Q: What does DFT-r2SCAN give for an O atom (bonded to 1 In, 1 Ga and 2 Zn; 2.91 Å from the defect) at an O vacancy holding one H (charge +1; as H on metal; the missing O was bonded to 1 Ga and 2 Zn; nearest metals Zn at 1.8 Å, Zn at 2.6 Å, Ga at 3.5 Å, Zn at 3.6 Å and Zn at 3.6 Å) in glassy InGaZnO₄ (remark: not checked against measurements; a learned potential made the glass; includes a lasting rearrangement of the glass; without the cell's charged background, about 0.2 eV higher per unit of positive charge; with the core hole its sign may differ)?
A: The ΔEB(O 1s, initial state) with respect to the pristine-film O average is -0.06 eV and the change in the atom's initial-state O 1s binding energy on introducing the defect is -0.24 eV.